## Eu5Au2Sb in I4/mcm
PBE+U results
mean atomic volume: 33 Å^3/atom

## ordered Ge0.5Si0.5O2 in P21/c, +2.25% uniaxial strain along [001]
DFT (PBEsol) results
mean atomic volume: 9 Å^3/atom

## Ga2AsBr in R3m, -0.5% biaxial strain in the (0001) plane
DFT-LDA results
remark: without LO-TO splitting
highest-frequency Γ mode without LO–TO splitting: 288 cm⁻¹

## LiBiPb2O6 in P4/mmm
r2SCAN meta-GGA results
remark: doubtful: so small a gap may close between the k-points
calculated energy gap: 0.0 eV

## Ga2TeS in Fmmm
DFT (PBEsol) results
remark: doubtful: it includes the strain energy of another functional's geometry
formation energy: -0.4 eV/atom

## ZrTaV2N4 in R-3m
PET-OMAD-S (machine-learned potential) results
lowest q = 0 optical phonon frequency ν_opt (minus sign if imaginary): -210.2 cm⁻¹

## SbVC2, sheet, +2.4% biaxial strain in its plane
DFT (PBEsol) results
remark: doubtful
valence band maximum below the vacuum level: 5.8 eV

## Li2TaNbO6 in R-3, +3% shear strain between [11-20] and [1-100]
DFT (PBE) results
avg. NN distance rNN: 1.992 Å
shortest center-to-vertex distance in the Li coordination polyhedron: 1.999 Å
largest Li–ligand distance in the first coordination shell: 2.030 Å